Calculated properties

HISS predicts that S on O's site in monoclinic HfO2 (P21/c) (on the O site with 3 Hf neighbours at a mean 2.08 Å, net spin 1 μB at charge +5 and 0 μB at charge +4) (remark: it has rearranged away from the named sites; one charge is never the lowest (negative U); the same atoms are lower as another defect; an unsure charge correction; such values missed their lab check) has an emission width at 0 K (electron capture at charge +5) of 0.51 eV.